| formula | case | functional | remark | result |
|---|---|---|---|---|
| the reaction SiH2CH2CHCH2* → SiHCH2CHCH2* + H* on Co/Si-terminated CoSi(100) | - | r2SCAN+rVV10//rev-vdW-DF2 | the same calculation in rev-vdW-DF2 missed its lab check; the slab's lower magnetic state isn't used; the top lies below the separated reactants or products | forward activation barrier from the adsorbed reactant 0.24 eV |
| conversion of the ring species cyclo[CH2CH2CH2CHCH]* to cyclo[CH2CH2CHCHCH]* with release of H* onto Al/Ir-terminated IrAl(110) | - | r2SCAN+rVV10//rev-vdW-DF2 | the same calculation in rev-vdW-DF2 missed its lab check | forward activation barrier from the adsorbed reactant 0.79 eV; apparent activation energy relative to the gas-phase reactant -0.86 eV |
| reaction cyclo[CH2CH2CH2CH2CHCH]* → cyclo[CH2CH2CH2CHCHCH]* + H* on Al-terminated γ-TiAl(110) | - | r2SCAN+rVV10//rev-vdW-DF2 | the same calculation in rev-vdW-DF2 missed its lab check; the slab's lower magnetic state isn't used | forward activation barrier from the adsorbed reactant 1.26 eV; apparent activation energy relative to the gas-phase reactant 0.67 eV |
| H atom transfer from adsorbed AlHI2 to the Al-terminated Al3Ti(110) surface, leaving AlI2* | - | RPBE//rev-vdW-DF2 | - | forward activation barrier from the adsorbed reactant 0.39 eV; apparent activation energy relative to the gas-phase reactant -1.13 eV |
| dissociation of adsorbed CH3CH2CH3 into CH3CHCH3* and H* on Si-terminated t-WSi2(112) (tetragonal) | - | RPBE//rev-vdW-DF2 | the reactant is unbound in this method, so this means little | forward activation barrier from the adsorbed reactant 1.63 eV |
| the reaction CH2NH2* → CH2* + NH2* on N/Ti-terminated TiN(100) | - | RPBE//rev-vdW-DF2 | - | forward activation barrier from the adsorbed reactant 1.43 eV |
| step with initial state cyclo[C(C)CHCHCHCHCH]* and final state CHCHCHCHCHCC* on Mo (110) | - | rev-vdW-DF2 | this method missed its lab check | forward activation barrier from the adsorbed reactant 0.76 eV |
| dissociation step *RuH(PF2)(PF3)2 → *RuH(PF3)2 + *PF2 on the (0001) facet of Ru | - | RPBE//rev-vdW-DF2 | the saddle has no imaginary mode on a rigid slab; an earlier saddle may be higher | forward activation barrier from the adsorbed reactant 0.70 eV |
| dissociation step *AlH2(CH3) → *AlH2 + *CH3 on the (111) facet of Al3Sc terminated by both Al and Sc | - | rev-vdW-DF2 | this method missed its lab check | forward activation barrier from the adsorbed reactant 0.83 eV; apparent activation energy relative to the gas-phase reactant -1.14 eV |
| loss of one H atom from adsorbed CCHCHCHCCH2CH2CHO to the Rh(111) surface, leaving CCHCHCHCCH2CH2CO* and H* | - | r2SCAN+rVV10//rev-vdW-DF2 | the same calculation in rev-vdW-DF2 missed its lab check; the slab's lower magnetic state isn't used | forward activation barrier from the adsorbed reactant 0.14 eV |
| the reaction CH3CHC* → CH2CHC* + H* on Si-terminated hexagonal MoSi2(10-11) | - | RPBE//rev-vdW-DF2 | the surface itself rearranges | forward activation barrier from the adsorbed reactant 1.57 eV |
| the reaction WF* → W* + F* on W(110) | - | r2SCAN+rVV10//rev-vdW-DF2 | the same calculation in rev-vdW-DF2 missed its lab check | forward activation barrier from the adsorbed reactant 1.06 eV |
| surface reaction Hf(NH3)Cl2_ads → Hf(NH2)Cl2_ads + H_ads on HfN(100), Hf/N termination | - | r2SCAN+rVV10//rev-vdW-DF2 | the same calculation in rev-vdW-DF2 missed its lab check; the program warned about an electronic state; the barrier may be too low, as DFT didn't follow the whole path | forward activation barrier from the adsorbed reactant 0.66 eV |
| surface reaction SiCl4* → SiCl3* + Cl* on the Si-terminated PtSi(011) surface (axes b < a < c) | - | rev-vdW-DF2 | this method missed its lab check | forward activation barrier from the adsorbed reactant 0.52 eV; apparent activation energy relative to the gas-phase reactant 0.13 eV |
| the reaction SiClCH3* → CH3* + SiCl* on Si-terminated NbSi2(10-12) | - | RPBE//rev-vdW-DF2 | the surface itself rearranges | forward activation barrier from the adsorbed reactant 1.17 eV |
| the reaction SiF2N(CH3)2* → N(CH3)2* + SiF2* on Si-terminated C49-TiSi2(021) (axes a < c < b) | - | r2SCAN+rVV10//rev-vdW-DF2 | the same calculation in rev-vdW-DF2 missed its lab check | forward activation barrier from the adsorbed reactant 0.76 eV |
| H atom transfer from adsorbed CH3CH2CH2 to the Si-terminated CoSi2(111) surface, leaving CH3CHCH2* | - | r2SCAN+rVV10//rev-vdW-DF2 | the same calculation in rev-vdW-DF2 missed its lab check | forward activation barrier from the adsorbed reactant 1.14 eV |
| bond scission of adsorbed SiH3CH3 that gives CH3* and SiH3* on the Si-terminated (111) surface of NiSi2 | - | optB88-vdW//rev-vdW-DF2 | the same calculation in rev-vdW-DF2 missed its lab check | forward activation barrier from the adsorbed reactant 1.68 eV; apparent activation energy relative to the gas-phase reactant 1.33 eV |
| cyclo[CCH2CH2CHCHCH2CH2CH]* → cyclo[CCH2CHCHCHCH2CH2CH]* + H* on Si-terminated IrSi(011) (b < a < c) | - | RPBE//rev-vdW-DF2 | - | forward activation barrier from the adsorbed reactant 0.04 eV |
| the reaction Al(CH3)2Cl* → Al(CH3)Cl* + CH3* on Al/Rh-terminated RhAl(110) | - | RPBE//rev-vdW-DF2 | - | forward activation barrier from the adsorbed reactant 0.02 eV; apparent activation energy relative to the gas-phase reactant -0.54 eV |
| reaction IrO(chd)* → Ir(chd)* + O* on Ir(211) | chd: 1,3-cyclohexadiene | rev-vdW-DF2 | this method missed its lab check; the saddle has no imaginary mode on a rigid slab | forward activation barrier from the adsorbed reactant 0.34 eV |
| the reaction CH2CCHC* → CHCCHC* + H* on Co(0001) | - | optB88-vdW//rev-vdW-DF2 | the same calculation in rev-vdW-DF2 missed its lab check | forward activation barrier from the adsorbed reactant 0.55 eV |
| H atom transfer from adsorbed CH3CHC to the Si-terminated Mo3Si(110) surface, leaving CH2CHC* | - | RPBE//rev-vdW-DF2 | - | forward activation barrier from the adsorbed reactant 1.07 eV |
| decomposition of adsorbed COH to adsorbed OH and adsorbed atomic carbon on Al/Co-terminated CoAl(110) | - | rev-vdW-DF2 | this method missed its lab check | forward activation barrier from the adsorbed reactant 0.97 eV |
| loss of one H atom from adsorbed CH2OH to the Cu(111) surface, leaving HCHO* and H* | - | r2SCAN+rVV10//rev-vdW-DF2 | the same calculation in rev-vdW-DF2 missed its lab check | forward activation barrier from the adsorbed reactant 1.10 eV |
| decomposition of adsorbed Al(iPr-amd)(CH3) to adsorbed Al(CH3) and adsorbed N,N'-diisopropylacetamidinate on the NiAl(110) surface terminated by both aluminum and nickel | iPr-amd: N,N'-diisopropylacetamidinate | r2SCAN+rVV10//rev-vdW-DF2 | the same calculation in rev-vdW-DF2 missed its lab check; DFT didn't follow the whole path | forward activation barrier from the adsorbed reactant 0.86 eV |
| Br atom transfer from adsorbed SiBr2I to the Si-terminated TaSi2(10-12) surface, leaving SiBrI* | - | optB88-vdW//rev-vdW-DF2 | the same calculation in rev-vdW-DF2 missed its lab check | forward activation barrier from the adsorbed reactant 0.27 eV |
| reaction Al(CH3)2(Cp)* → Al(CH3)2* + (Cp)* on Al-terminated θ-CuAl2(001) | - | rev-vdW-DF2 | this method missed its lab check; DFT didn't follow the whole path | forward activation barrier from the adsorbed reactant 0.17 eV; apparent activation energy relative to the gas-phase reactant -0.83 eV |
| conversion of the SiCl2OC(CH3)(CHC(CH3)(O)) adsorbate to acetylacetonate and SiCl2 adspecies at the Si-terminated (011) surface of the MnP-type phase of RhSi (unit cell with b < a < c) | acac: acetylacetonate | r2SCAN+rVV10//rev-vdW-DF2 | the same calculation in rev-vdW-DF2 missed its lab check; the saddle has no imaginary mode on a rigid slab | forward activation barrier from the adsorbed reactant 1.08 eV |
| loss of one H atom from adsorbed CH3NHCH2CH to the Ni(111) surface, leaving CH3NHCH2C* and H* | - | rev-vdW-DF2 | this method missed its lab check | forward activation barrier from the adsorbed reactant 0.42 eV |
| the reaction cyclo[CH(SiCl2)CHCHCHCH]* → cyclo[CH(SiCl)CHCHCHCH]* + Cl* on Ni/Si-terminated NiSi(010) (axes b < a < c) | - | rev-vdW-DF2 | this method missed its lab check; the saddle has no imaginary mode on a rigid slab | forward activation barrier from the adsorbed reactant 0.32 eV |
| reaction Ru(dmbd)(CO)* → Ru(dmbd)* + CO* on Al-terminated RuAl(100) | dmbd: 2,3-dimethylbutadiene | rev-vdW-DF2 | this method missed its lab check | forward activation barrier from the adsorbed reactant 1.93 eV |